[DFT-PBEsol] Cs2CaCl2I2 (I4/mmm, No. 139), (100) surface, film thickness 13.5 Å: ionization energy = 5.4 eV
[DFT (LDA)] Sc2SbSe (Pnma), Sn substituting for Sb, 1 in 8: density of states within about 0.4 eV of the Fermi level = 0.503 states/eV per atom
[DFT-r2SCAN] Sr2OTe (Cmcm), (110) surface, 12.2 Å film: surface energy = 0.7 J/m²
[SevenNet-0 (machine-learned potential)] Ti2Pd3 (Cmcm, No. 63), (110) surface, film thickness 13.3 Å: surface energy = 1.3 J/m²
[AM05] Pt2Si (I4/mmm, No. 139), Ca_Pt, 1 in every 16 substituted: density of states within about 0.4 eV of the Fermi level = 0.434 states/eV per atom
[DFT-HSE06] cubic Co3O4: calculated widest gap near the Fermi level = 3.157 eV, calculated gap between filled and empty levels = 3.157 eV, largest spin moment on one atom = 2.524 μB; vs expt.: ordered moment 3.25 μB (for Co, 4.2 K, Co2+ site)
[rev-vdW-DF2] Cs2TaBr6 (Fm-3m, No. 225), V_Cs×, 36-atom supercell: density of states within about 0.4 eV of the Fermi level = 0.794 states/eV per atom
[HISS] AgAsO3 (R-3, No. 148), (10-11) surface, film thickness 12.4 Å (remark: doubtful: it includes the strain energy of another functional's geometry): surface energy = 0.4 J/m²
[HSEsol] LuH2Br (R-3m, No. 166): calculated band gap = 2.2 eV
[rVV10] Ga5Al3Se4S4 (P3m1, No. 156), Te_S (site 1 of 4), 1 in every 12 substituted: substitution energy = 1.3 eV
[SOGGA] Cu3Au-type VPt3, Zr_Pt, 1 in every 24 substituted (remark: doubtful: it includes the strain energy of another functional's geometry): substitution energy = -0.5 eV
[DFT-r2SCAN] Mg2Pb2Se3Te (P1, No. 1), V_Mg× (next to 5 Se and 1 Te), 32-atom supercell: mean outward shift of the defect site's first shell of neighbours = 0.234 Å, largest shift of a host atom = 0.783 Å
[r2SCAN+SOC] SrCa2Au (P4mm, No. 99), (110) surface, film thickness 10.6 Å: density of states within about 0.2 eV of the Fermi level = 0.849 states/eV per atom
[DFT-HSE06] CrMn2AuN (P2), As substituting for Au, 1 in 6: net spin moment of the cell = 0.366 μB, largest spin moment on one atom = 3.886 μB
[r2SCAN+rVV10] Sn6PbGeSi4 (C222, No. 21): energy of mixing from Sn3GeSi2 and Sn3PbSi2 in the I-4m2 structure = 4.743 meV/atom
[DFT-r2SCAN] SnSi5C6 (Cm, No. 8), Ge_Si (site 2 of 5), 1 in every 15 substituted: lattice constant a = 11.75 Å, lattice constant b = 3.158 Å, lattice constant c = 7.575 Å, mean distance from the doped site to its 4 nearest neighbours = 2.002 Å, change in volume per atom = 0.740 %
[DFT-r2SCAN] HgZn3Te4 (R3m): lattice constant a = 4.397 Å, lattice constant c = 43.29 Å
[DFT-PBEsol] Cu3Nb2O8 (P-1, No. 2), (010) surface, film thickness 14.4 Å (remark: not the ground state; doubtful): work function = 3.4 eV
[DFT-r2SCAN] CaAu10Cu2 (P-1, No. 2), Au_Cu×, 26-atom supercell: mean outward shift of the defect site's first shell of neighbours = 0.090 Å, largest shift of a host atom = 0.124 Å
[DFT-PBEsol] MnP-type PtSi, Pd_Si, 1 in every 16 substituted: substitution energy = 0.3 eV
[DFT-r2SCAN] Ta3Nb4CN6 (I4mm, No. 107): formation energy = -1.1 eV per atom
[DFT-r2SCAN] Ba2ZrRhO6 (Fm-3m, No. 225), Sc_Zr, 1 in every 4 substituted: substitution energy = 1.5 eV
[BEEF-vdW] V3Cr2 (I4/mmm), (001) surface, 7.3 Å film: calculated band gap = 0.0 eV
[DFT-r2SCAN] Rb3AuSn4 (Pmmn, No. 59), (001) surface, film thickness 13.1 Å: ionization energy = 3.1 eV